We ran r2SCAN+rVV10 on InRhSb (space group F-43m) and found that its modulus of rigidity is 31 GPa and its E is 86 GPa. When Sn5Te6 (space group R-3m) is calculated with vdW-DF-cx, the density is 6.56 g/cm³, the decomposition energy (negative if stable) is 12 meV per atom and the N(E_F) is 0.53 per eV per atom. When Al10Ge2O19 (space group Pm) is calculated with r²SCAN, the high-frequency dielectric constant ε_∞ (r2SCAN) is 2.76. We ran HSE on B4O14Sr5Te (space group P4/mnc) and found that its calculated lowest direct bandgap is 4.99 eV, its calculated band gap with SOC is 4.83 eV, its density is 4.54 g/cm³ and its decomposition energy (negative if stable) is 5 meV per atom.